Calculated properties

trigonal VHfSe3Te [P3m1], keeping the HfTaSe3Te lattice / r2SCAN+rVV10 / net magnetic moment 0.2 μB per atom
tetragonal In7AsSb6 [I-4m2] / DFT-HSE06 / theoretical band gap 0.2 eV
trigonal Ga2Zn2YNa [P-3m1] / SevenNet-l3i5 (machine-learned potential) (remark: without LO-TO splitting) / highest zone-center phonon frequency 189 cm⁻¹
trigonal Cu7Ni5 [P3m1], (0001)-plane biaxial strain: -2.4% / DFT-PBEsol / strain normal to the (0001) plane 1.587 %
Be2Mg3Se2Te3 [R3m], on the lattice of Be2Cd3Se2Te3 / DFT-r2SCAN / mean electron effective mass 0.24 electron masses
cubic xenon [Fm-3m], starting from cubic close packing / PBEsol+D3 / volume 54 Å³ per atom
Sc3Y2Al2N7 [R3m] / DFT-r2SCAN / mean electron effective mass 0.31 electron masses
rhombohedral Cu3SrBa2As3 [R32], 58% unlike-species pairs, R32 ordering / r2SCAN+SOC / volume 24 Å³ per atom
tetragonal FeCs2BrF6 [I4/mmm], opposite spins on successive (001) layers / DFT-r2SCAN (remark: doubtful: the cells may differ in a second way, such as a distortion that only some of them made, so their differences needn't come from the stated change) / volume 20 Å³ per atom
monoclinic HfSSe [C2/m], at a pressure of 1.5 GPa / mBEEF / hole mass (harmonic mean over directions) 0.559 m_e
LaH2Br [R-3m] / HSE06+D3(BJ) (remark: doubtful: it includes the strain energy of another functional's geometry) / formation energy -1.4 eV per atom
rhombohedral ordered LiLuPdSn0.5Si0.5 [R3m], keeping the Li2Lu2Pd2SiGe lattice / DFT-r2SCAN / bulk modulus 128 GPa
trigonal ZrSn2S4Te2 [P-3m1], at a pressure of 6 GPa / rev-vdW-DF2 / theoretical band gap 0.0 eV
orthorhombic Al2STe2 [Imm2] / TPSS / volume 30 Å³ per atom
cubic Li6PO5Br [F-43m] / DFT-r2SCAN / mean electron effective mass 0.58 electron masses
tetragonal Pd5Y2Si2 [P4/mmm] / vdW-DF3-opt1 / volume 17 Å³ per atom
Ti3Mo3CN2 [P31m] / DFT-PBEsol (remark: without LO-TO splitting) / highest zone-center phonon frequency 689 cm⁻¹
tetragonal Mn6HgSe7 [I-4m2] / DFT-r2SCAN / formation energy -0.8 eV per atom
hexagonal SnCdSeTe [P63mc] / rev-vdW-DF2 / formation energy -0.3 eV per atom
CaB2Se4 [Cccm] / DSH / theoretical band gap 2.7 eV
rhombohedral BiBa2Br [R-3m] / DFT-PBEsol / mean electron effective mass 0.36 electron masses
monoclinic CrCuSrS3 [P21/m], FM configuration / vdW-DF2 / net magnetic moment 0.5 μB per atom
D022-type trinickel aluminide / DFT-r2SCAN / elastic Debye temperature 456.3 K [expt.: Ni3Al (Pm-3m): Debye temperature 462 K (from elastic constants, from measured elastic moduli)]
Rb2InBiBr6 [R3] / DFT-HSE06 / mean electron effective mass 0.43 electron masses